Na2PbO2 [P-1], (010) surface | r²SCAN+rVV10 | surface energy 0.40 J/m2
MgCa2TeO6 [#14], (11-2) face | r²SCAN+rVV10 | surface energy 1.66 J/m2
strontium copper tellurate (Sr2CuTeO6) [#87], (101) face | r²SCAN+U (remark: perhaps lowered by a distortion) | surface energy 1.05 J/m2
Hf3Co8Cu [R3m], (02-21) surface | r2SCAN meta-GGA | surface energy 2.49 J/m2